Calculated properties

With DFT-PBEsol, we obtain for F randomly substituted for Ru in RuSi in #221 (defect-to-lattice-site ratio 6.1:100, corresponding to 12% of the ruthenium positions) (remark: many defects may have changed form on relaxing) a typical F–F nearest-neighbor distance of 3.40 angstrom, a typical shortest F–Ru distance for each F atom of 2.63 angstrom, a typical shortest F–Si distance for each F atom of 1.79 angstrom, a typical Ru–Ru nearest-neighbor distance of 2.87 angstrom, a typical shortest Ru–Si distance for each Ru atom of 2.45 angstrom and a typical Si–Si nearest-neighbor distance of 2.82 angstrom.